Simulation summary

Crystal & Symmetry & Method & Result \\
\hline
RbKTa2O6 & R3m & r2SCAN meta-GGA & density 7.45 g/cm³; energy above competing phases 13 meV/atom; cohesive energy 6.33 eV/atom \\
LaPd$_2$Al$_2$ & P4/nmm & r2SCAN meta-GGA & highest vibration at Γ, without the longitudinal shift 295 cm⁻¹; lowest optical vibration 61 cm⁻¹; frequency of La in step with its own copies 95 cm⁻¹ \\
InNbWO$_6$ & Imma & r2SCAN, of the electrons alone, at long wavelengths & refractive index 2.440; birefringence 0.072 \\
Y$_2$PtZn & Fm-3m & DFT (PBEsol) & net moment 0.00 μB/atom \\
NaCa3Cu2O6 & Cm & r2SCAN+rVV10 & energy of formation -2.18 eV/atom \\
potassium selenocyanate & Pbcm & r2SCAN, of the electrons alone, at long wavelengths & birefringence 0.240; refractive index 1.742 \\
Sb$_2$AsF$_9$ & Ama2 & r2SCAN meta-GGA & density 4.08 g/cm³; energy above competing phases 8 meV/atom; cohesive energy 3.73 eV/atom \\
ScZn2 & P6/mmm & r2SCAN meta-GGA & density 5.68 g/cm³; energy above competing phases -32 meV/atom; cohesive energy 2.72 eV/atom; states at Fermi level 0.56 per eV per atom \\